[r²SCAN] tetragonal Sc-Hf-Ru compound ScHf₄Ru₅ [No. 123]: L* value = 76, CIELAB a* (+ red, − green) = 3, b* = 6, CIELAB chroma C* = 7
[r²SCAN] YRh2In2 [P21/m]: L* value = 76, CIELAB a* (+ red, − green) = 1, b* = 5, CIELAB chroma C* = 5
[r²SCAN] Y4NS3 [I4/mmm]: L* value = 79, CIELAB a* (+ red, − green) = 6, b* = 69, CIELAB chroma C* = 69
[r²SCAN] tetragonal nickel tin telluride (Ni₉Sn₂Te) [No. 123]: L* value = 82, CIELAB a* (+ red, − green) = 1, b* = 13, CIELAB chroma C* = 13
[r2SCAN+rVV10] U3Sb4 [I-43d]: L* value = 75, CIELAB a* (+ red, − green) = 1, b* = 2, CIELAB chroma C* = 2
[r²SCAN] orthorhombic Mg-Ti-Ir compound Mg₂TiIr₃ [No. 65]: L* value = 76, CIELAB a* (+ red, − green) = 3, b* = 0.00, CIELAB chroma C* = 3
[r²SCAN] tetragonal Ca-Pt-Ag-Zn compound Ca₂Pt₃AgZn₄ [No. 115]: L* value = 84, CIELAB a* (+ red, − green) = -3, b* = 8, CIELAB chroma C* = 9
[r²SCAN] trigonal zirconium titanium carbide (ZrTi₃C₂) [No. 164]: L* value = 68, CIELAB a* (+ red, − green) = 3, b* = -2, CIELAB chroma C* = 3
[r²SCAN] orthorhombic V-Rh compound V₃Rh [No. 63]: L* value = 83, CIELAB a* (+ red, − green) = 2, b* = 4, CIELAB chroma C* = 4
[r2SCAN+rVV10] rhombohedral rubidium lithium gold antimonide (RbLi₂Au₂Sb₂) [No. 166]: L* value = 69, CIELAB a* (+ red, − green) = 3, b* = 12, CIELAB chroma C* = 13
[r²SCAN] rhombohedral Mg-Cu-Zn compound Mg₄Cu₂Zn [No. 166]: L* value = 91, CIELAB a* (+ red, − green) = -5, b* = -2, CIELAB chroma C* = 5
[r²SCAN] La3Pd8Ga3 [C2/m]: L* value = 76, CIELAB a* (+ red, − green) = 3, b* = 3, CIELAB chroma C* = 4
[r²SCAN] Nb2Te2S [P21/m]: L* value = 70, CIELAB a* (+ red, − green) = 0.00, b* = -1, CIELAB chroma C* = 1
[r²SCAN] orthorhombic Ti-Pd-Zn compound TiPd₄Zn₃ [No. 51]: L* value = 80, CIELAB a* (+ red, − green) = -2, b* = 2, CIELAB chroma C* = 3
[r²SCAN] trigonal Au-Zn-In-Sn compound Au₄ZnIn₂Sn₃ [No. 156]: L* value = 90, CIELAB a* (+ red, − green) = 0.00, b* = 1, CIELAB chroma C* = 1
[r²SCAN] tetragonal Mg-Mo-Pt compound MgMoPt₂ [No. 123]: L* value = 81, CIELAB a* (+ red, − green) = 3, b* = 2, CIELAB chroma C* = 3
[r²SCAN] PtCuZn6 [R-3m]: L* value = 84, CIELAB a* (+ red, − green) = -3, b* = 4, CIELAB chroma C* = 5
[r²SCAN] monoclinic KPb(CO₃)₂ [No. 15]: L* value = 37, CIELAB a* (+ red, − green) = -16, b* = -3, CIELAB chroma C* = 16
[r²SCAN] Hf4Ni4Si7 [I4/mmm]: L* value = 74, CIELAB a* (+ red, − green) = 3, b* = -1, CIELAB chroma C* = 3
[r²SCAN] hexagonal La-Ag-Sn compound LaAgSn [No. 187]: L* value = 75, CIELAB a* (+ red, − green) = -3, b* = 7, CIELAB chroma C* = 8
[r²SCAN] rhombohedral rubidium copper phosphide (RbCu₄P₂) [No. 166]: L* value = 68, CIELAB a* (+ red, − green) = -2, b* = -3, CIELAB chroma C* = 4
[r²SCAN] ScAg2Au [Pmmn]: L* value = 78, CIELAB a* (+ red, − green) = -1, b* = 8, CIELAB chroma C* = 8
[r²SCAN] tetragonal Hf-Ti-Rh compound Hf₂TiRh [No. 123]: L* value = 78, CIELAB a* (+ red, − green) = 1, b* = 12, CIELAB chroma C* = 12
[r2SCAN+rVV10] rhombohedral yttrium nitride (Y₄N₃) [No. 166]: L* value = 54, CIELAB a* (+ red, − green) = 15, b* = 18, CIELAB chroma C* = 23